DFT results

With r2SCAN, we obtain for Na diffusion via vacancies in TiC (space group No. 225) (substituting for Ti, as a complex with a vacant Ti site) a Q_B(Na, TS) from Bader charge analysis of 0.77 e, a Na magnetic moment at the saddle point of 0 μ_B, a transition-state relaxation volume of 14.7 Å^3, a minimum Na-C distance at the transition state of 2.20 Å and a minimum Na-Ti distance at the transition state of 2.49 Å.
With LAK on r2SCAN geometries, we obtain for an O atom (bonded to 3 In and 1 Zn; 3.24 Å from the defect) at an O vacancy (charge +2; the missing O was bonded to 2 In, 1 Ga and 1 Zn; nearest metals In at 2.4 Å, In at 2.5 Å, Ga at 2.6 Å, Zn at 2.9 Å and Zn at 3.0 Å) in amorphous mixed oxide of indium, gallium and zinc in the atomic proportions 3:2:1 (remark: such values missed their lab check; a learned potential made the glass) an oxygen-17 quadrupolar coupling C_Q of -3.39 MHz.
Calculations on the gas-phase reaction TiCl2F2 + HF → TiClF3 + HCl with ωB97M-V//ωB97X-D3(BJ) (remark: this method missed its lab check on activation energies) yield an enthalpy barrier at 298 K with respect to the free reactants on the singlet potential energy surface of 22.1 kJ/mol.
With PBEsol on r2SCAN geometries, we obtain for substitutional Sb on the Ti site in amorphous Ti42Si8N50 (mean across local environments, one per site) (remark: not checked against measurements; a learned potential made the glass; some hops differ from the host atom's; other atoms move most in some hops; sites were chosen for an easy hop of the host's atom) an activation energy of the vacancy hop relative to that of Ti itself (difference in barriers minus vacancy binding) of -0.74 eV.
Calculations on an O atom (bonded to 3 Ga; 2.97 Å from the defect) at interstitial H (charge +1; as a hydroxyl; nearest metals Zn at 2.4 Å, Ga at 2.6 Å, In at 2.7 Å, Ga at 2.9 Å and Ga at 3.3 Å) in amorphous mixed oxide of indium, gallium and zinc in the atomic proportions 1:4:1 with r2SCAN (remark: such values missed their lab check; a learned potential made the glass) yield an oxygen-17 quadrupolar coupling C_Q of 5.28 MHz and an electric-field-gradient (EFG) asymmetry η of 0.53.
With RPBE//rev-vdW-DF2, we obtain for Al(C2H5)3* dissociation to Al(C2H5)2* + C2H5* on Rh-precovered RhAl(110) (Al/Rh termination, 15.8 Rh adatoms nm⁻²) (cell cross-section 1.01 nm^2) (remark: an adsorbed state may be short-lived; it may split as it lands) an activation energy from the adsorbed reactant of 0.07 eV.
With rev-vdW-DF2, we obtain for the NiSi(010) surface step SiH2CH2CHCH2(ad) → SiHCH2CHCH2(ad) + H(ad) (Ni/Si-terminated, cell edges b < a < c) (remark: not checked against measurements) an energy of reaction with all species adsorbed separately of -0.18 eV.
Calculations on O_i defect in amorphous Ga-Zn oxide, cation ratio Ga:Zn = 2:1 (per-site values, averaged) with HISS (remark: a learned potential made the glass; not checked against measurements; it may sooner change its charge at most sites; a lower hop is often missed) yield a lowest single-hop barrier (charge 0, the O-O bond passes to another pair of O) of 1.68 eV.
Calculations on O_i near the a-HfO2/a-In3GaZn2O8 interface (1.0 Å deep in amorphous HfO2 measured from interface 1, +2 state with 2 Hf, 1 O and 1 Zn neighbours, -2 state with 1 Hf, 1 In and 1 Zn neighbours) with HISS (remark: one site in one model; shallow levels aren't counted; includes a wider rearrangement of the stack; the defect moves or rebonds away from this site) yield an energetically favored charge state with the Fermi level at the top of the valence band of amorphous In3GaZn2O8 of 2 e and a charge state of lowest formation energy at the conduction band minimum of amorphous In3GaZn2O8 of -2 e.
With RPBE, we obtain for an ordered alloy with O substituting for 1 of 8 N atoms in TiN (space group No. 225) (neutral Ti8N7O cell of symmetry Fm-3m, in tension along [100], other stresses relaxed) a Cauchy stress at 1% tensile strain of 4.26 GPa, a Cauchy stress at 2.5% tensile strain of 9.62 GPa, a Cauchy stress at 5% tensile strain of 16.3 GPa, a Cauchy stress at 7.5% tensile strain of 20.9 GPa, a Cauchy stress at 10% tensile strain of 23.7 GPa and a Cauchy stress at 12.5% tensile strain of 24.3 GPa.
Calculations on the P21/c monoclinic phase of ZrO2 with Zn dopants at 3.12% of cation sites and charge-neutralizing O vacancies at 1.56% of sites (+2% biaxial strain relative to the polar phase's (001) plane, lowest-energy orientation for this phase, one Zr31ZnO63 SQS cell) with LDA (remark: not checked against measurements) yield a mean static dielectric constant at fixed strain of 19.2, a clamped out-of-plane static permittivity, with the long and twofold axes both in the film plane of 21.6, an orientationally averaged ε_∞ of 5.22, a lowest principal low-frequency permittivity at constant strain, electronic plus ionic of 16.3, an intermediate principal component of the static permittivity tensor (clamped) of 19.6 and a maximum principal static dielectric constant, strain-clamped of 21.6.
With HISS, we obtain for interstitial H in amorphous In-Ga-Sn oxide (In:Ga:Sn = 1:1:1) (remark: a learned potential made the glass; not checked against measurements; in r2SCAN it would probably ionise first at some sites) a site-to-site standard deviation of the lowest H hopping barrier, metal-to-metal hops, q = -1 of 0.30 eV.
With HSE06, we obtain for a Si dangling bond (backed by two N and one O) with added F near the interface of Si2N2O on Si(001) (3.5 Å into the amorphous Si2N2O from interface 1) (remark: one site in one model; the site was built around H, so may be tight; a lower structure may be missing; not checked against measurements) an energy required to remove the F atom to a free neutral atom at fixed defect charge 0 of 6.59 eV, a F binding energy with respect to the isolated atom, Fermi energy at the valence-band edge of Si (positive if binding is favourable) of 6.59 eV, an E_b vs. free F atom (E_F at Si midgap, positive if bound) of 6.59 eV and an energy gained on binding a free fluorine atom when the Fermi level lies at the conduction band minimum of silicon of 6.59 eV.
Calculations on the etch step (*N)3Si(OH) + H2O(g) → (*N)2Si(OH)2 + *NH (H2O breaking the Si-N back bond, with a neighbouring group of the surface as the proton's relay) on amorphous Si3N4 with 4.3 NH2 and 4.3 NH per nm² (at the Si that starts bonded to O at 1.65, N at 1.73, N at 1.78 and N at 1.79 Å, whose 1.73 Å bond breaks, 1.16 nm² cell) with rev-vdW-DF2//r2SCAN+rVV10 (remark: r2SCAN+rVV10 missed its lab check on barriers; a lower path may exist; its edge-sharing tetrahedra may be unusually reactive; one patch of a glass that a learned potential made; one site of one small amorphous model; the surface is metastable, as it has a lower form) yield a forward barrier from the adsorbed state of 1.97 eV, an E(TS) − E(separated reactants) of 1.17 eV and a reverse barrier height of 1.40 eV.
Calculations on a substitutional K impurity at the Ir site in IrSi (space group No. 62) (element-rich limits at μ_i = μ_i(pure element) or where a vacancy formation energy reaches zero, other compounds neglected) with optB86b-vdW on r2SCAN geometries (remark: not checked against measurements) yield a solution energy of K under Ir-rich conditions, relative to bulk K of 4.91 eV and a solution energy of K under Si-rich conditions, relative to bulk K of 3.61 eV.
Calculations on one H2 molecule in ZrSiO4 (amorphous) (at one cell's bottleneck, in a ring of 5 Zr, 4 Si and 9 O atoms, centred 2.04 Å from the nearest atom of the undisturbed glass, closest contact H to O 2.17 Å) with transition-state theory on r2SCAN+rVV10 (remark: not checked against measurements; a learned potential made the glass; uncertain by an order of magnitude or more; a real film may be far more permeable) yield a common logarithm of that cell's permeation coefficient in mol/(m s Pa) for a dilute gas at 25 °C of -26.6, a common logarithm of that cell's permeation coefficient in mol/(m s Pa) for a dilute gas at 200 °C of -21.7, a common logarithm of that cell's permeation coefficient in mol/(m s Pa) for a dilute gas at 400 °C of -19.2 and a common logarithm of that cell's permeation coefficient in mol/(m s Pa) for a dilute gas at 900 °C of -16.6.
With r2SCAN, we obtain for GaSb (space group F-43m) (in shear on (110) along [001], other stresses relaxed) a volumetric strain at a shear strain of 1.4% of 0.0 %, a volumetric strain at a shear strain of 3.5% of 0.0 %, a volumetric strain at a shear strain of 7% of 0.1 %, a volumetric strain at a shear strain of 10.5% of 0.3 %, a volumetric strain at a shear strain of 14% of 0.5 % and a volumetric strain at a shear strain of 17.5% of 0.8 %.
With HSE06 on r2SCAN geometries, we obtain for F interstitial at the perfect screw (0°) dislocation in Si (space group No. 227) (Burgers vector 1/2⟨110⟩, line along ⟨110⟩, core structure: glide set, reconstructed with a double period, one defect per 15.4 Å of line) (remark: the same calculation in r2SCAN missed its lab check) an E_b to the dislocation (q = +1, E_b > 0 attractive) of 1.26 eV and an E_b to the dislocation (q = -1, E_b > 0 attractive) of 1.29 eV.
Calculations on an interstitial Co atom in low-density a-SiO2 (charge state +2, E_F at midgap, averaged over the lowest-energy site of each cell) with r2SCAN (remark: not checked against measurements; the glass is a bond-switching model) yield a heat of solution relative to bulk Co of 4.28 eV and a formation energy with μ_Co set to the energy of an isolated Co atom of -0.35 eV.
Calculations on an O atom (bonded to 2 Ga and 1 Zn; 3.10 Å from the defect) at an O vacancy holding one H (charge -1; as H on metal; the missing O was bonded to 1 In, 2 Ga and 1 Zn; nearest metals In at 1.6 Å, Ga at 2.0 Å, Ga at 2.1 Å, Zn at 2.7 Å and Ga at 3.5 Å) in amorphous In-Ga-Zn oxide (In:Ga:Zn = 2:3:1) with LAK on r2SCAN geometries (remark: such values missed their lab check; a learned potential made the glass; it may ionize in a larger cell; metals trap two of the electrons, and in HSE06 such forms are almost never as stable as charge +1) yield an oxygen-17 quadrupolar coupling C_Q of 5.21 MHz.
Calculations on Al(CH3CH(CH2)CH3)2Cl(ad) → Al(CH3CH(CH2)CH3)2(ad) + Cl(ad) on Ni2Al3(10-11) (Al-terminated) with rev-vdW-DF2 (remark: this method puts whole depositions too far uphill) yield an energy of reaction with all species adsorbed separately of -0.19 eV.
With PBEsol ΔSCF on r2SCAN+rVV10 geometries, we obtain for a surface O atom (bonded to H and 2 La, and to C of the adsorbate; donating an H bond to O; 0.1 Å above the adsorbate-free surface's top heavy atom) beside intact adsorbed HCOOH on hydroxylated hexagonal La2O3(0001), with 10.0 OH per nm² (coverage 0.83 per nm²) (remark: its lab check passed, but had no case like this; one of several forms of this termination; the surface is metastable, as it has a lower form; at best metastable, as a reacted form is lower; a bond of the surface opens; a little less sure, as it converged slowly) an O 1s binding energy (referenced to the vacuum level of the adsorbate-free surface, calibrated to one measured line) of 536.11 eV.
With r2SCAN, we obtain for c-Ge (Fd-3m) at a substitutional Be doping level of 3.4×10²⁰ cm⁻³ (atomic fraction 0.781%) (periodically doped with neutral impurities, r2SCAN cell parameters from before doping, excluding SOC, CB edge read at the L point) (remark: the same calculation in HSE06 missed its lab check; the band edge that is followed isn't the host's outermost in this method) a calculated bandgap shift upon doping, measured between the host-like band edges of -0.036 eV.
With rev-vdW-DF2//r2SCAN+rVV10, we obtain for the reaction OH(surface) + 1/2 Cl2(g) → Cl(surface) + 1/2 O2(g) + 1/2 H2(g) on α-quartz SiO2(10-10) with 7.6 vicinal silanols per nm², after replacing 5.3 OH per nm² by Cl (1.31 nm^2 surface supercell) (remark: not checked against measurements) an avg. reaction energy, zero to current coverage of 1.98 eV.
With rev-vdW-DF2, we obtain for the HfSi(210) surface reaction HCN* → CN* + H* (Si-terminated slab, cell edges b < c < a) a length of the breaking C-H bond in the transition state of 1.44 Å, a magnitude of the TS imaginary frequency with the slab atoms held fixed of 846 cm-1, a Bader charge on the adsorbate in the transition state (net) of -1.15 e and a ZPE correction to E_a,fwd of -0.14 eV.
With r2SCAN, we obtain for interstitial H in amorphous In-Mg oxide (In:Mg = 5:1) (145-atom sample no. 6, Fermi level at the conduction band minimum, against ½H2) (remark: a learned potential made the glass; not checked against measurements; the trap may ionise in a larger cell) a lowest formation energy over all sites for a hydroxyl next to two trapped electrons at charge -1 of 0.59 eV.
Calculations on a substitutional Ti impurity at the Zn site in zinc-blende ZnS (space group No. 216) (M_tot = 0 μ_B at q = +2, M_tot = 1 μ_B at q = +1) with r2SCAN (remark: such values missed their lab check) yield a ΔE_rel at q = +2, initial geometry q = +1 of 0.38 eV, a Huang–Rhys factor for lattice relaxation after the charge-state change +1 → +2, evaluated in charge state +2 of 13, an effective mode energy in charge state +2, one-dimensional +2/+1 configuration coordinate of 28 meV, a ΔE_rel at q = +1, initial geometry q = +2 of 0.41 eV, a Huang–Rhys factor for lattice relaxation after the charge-state change +2 → +1, evaluated in charge state +1 of 13 and an effective mode energy in charge state +1, one-dimensional +2/+1 configuration coordinate of 29 meV.
Calculations on a substitutional Mg impurity at the Hf site complexed with a H interstitial defect in ferroelectric orthorhombic HfO2 (charge -1, C1 symmetry, local vibrational mode: the highest of 2, mainly a stretch of O-H) with PBEsol at r2SCAN's lattice yield a harm. freq. of 3451 cm-1.
With rev-vdW-DF2, we obtain for CH3NCH2 adsorbed on Co/Si-terminated CoSi(100) precovered with 12.8 Si per nm² (1.17 nm² cell) a minimum adsorbate–surface C–Si distance of 1.91 Å, a minimum adsorbate–surface N–Si distance of 1.75 Å, a max. C-H bond length (adsorbate) of 1.11 Å and a d(C–N) in the adsorbate of 1.45 Å.
Calculations on Hf0.5Zr0.5O2 (Pbcn, SG 60) (+3% biaxial strain relative to the polar phase's (011) plane, lowest-energy orientation for this phase, one Hf16Zr16O64 SQS cell) with PBEsol (remark: not checked against measurements) yield a calculated E_g of 4.28 eV.
With rev-vdW-DF2, we obtain for the reaction CH3CHCHC(CH3)O* → CH3CCHC(CH3)O* + H* on Al-terminated NiAl(100) a length of the breaking C-H bond in the transition state of 1.74 Å, a magnitude of the TS imaginary frequency with the slab atoms held fixed of 728 cm-1, a Bader charge on the adsorbate in the transition state (net) of -1.76 e and a ZPE correction to E_a,fwd of -0.17 eV.
With RPBE on r2SCAN geometries, we obtain for Ta migration by the vacancy mechanism in WC (space group P-6m2) (on W's site, paired with a vacancy of W, rich limits set by the pure elements or spontaneous vacancies, ignoring other compounds) (remark: the same calculation in r2SCAN missed its lab check; diffusion in real samples may be far faster) an activation energy for diffusion including vacancy formation in the tungsten-rich limit of 9.64 eV and an activation energy for diffusion including vacancy formation in the carbon-rich limit of 9.23 eV.